Computed values

Formula	Symmetry	System	Functional	Calculated band gap [eV]	experiment
tetragonal PtAu	P4/mmm	periodic 1/1 multilayer	DFT (LDA)	0.00	Au0.5Pt0.5 (alloy): band gap = 0 eV (metallic, no gap)
rhombohedral KRb2InCl6	R-3	-	DFT-HSE06	5.19	-
Hf3Al2B4	R32	+1.6% uniaxial strain along [1-100], other dimensions held	DFT-r2SCAN	0.00	-
tetragonal lithium gallium diselenide	P-4m2	-	DFT-HSE06	2.32	LiGaSe2 (Pna21): band gap = 3.34 eV (single crystal, 298 K)
rhombohedral NiZrO3	R-3	(10-10) plane strained biaxially by +0.5%	DFT (LDA)	0.69	-
orthorhombic SrLaAuSTe2	Cmcm	+1.6% equibiaxial strain in (001), other strain components zero	BLYP	0.83	-
orthorhombic NbSi	Pnma	-	r2SCAN+rVV10	0.00	-
tetragonal Al2SiTe	I-42d	under +2.25% shear between [001] and [100]	TM	0.92	-